First-principles data

According to r²SCAN+rVV10, the reaction Mo(cht)(CO)3 → C10H7MoO3* + H* (by C-H scission, on the surface's metal atoms; Mo(cht)(CO)3 = tricarbonyl(cycloheptatriene)molybdenum) at a full inhibitor layer of acetylacetone (enol) (bound by Hacac → C5H7O2* + ½ H2; 3.4 per nm²) on bare TiN(100) (1.78 nm² cell) (remark: not checked against measurements; from a constrained structure, not a true saddle) has a transition-state energy (relative to the separated reactants) of 4.30 eV and a shift of the transition-state energy by the inhibitor (inhibited less uninhibited surface, each at its best site) of 5.02 eV.